r²SCAN+rVV10 run on antiparallel bilayer of PtSe2 on GaSe with its upper layer shifted 5/6 of the cell's long diagonal from AbbA AcB stacking, sites lettered from the bottom, anions in capitals, strained to a common lattice, AbbA BaC is at 1/3 (remark: not checked against measurements) finished: total energy relative to the AbbA BaC-stacked bilayer = 48.66 meV per unit cell, interlayer distance between facing atomic planes = 3.596 Å, Δφ (electrostatic potential in vacuum, above minus below) = -109.6 mV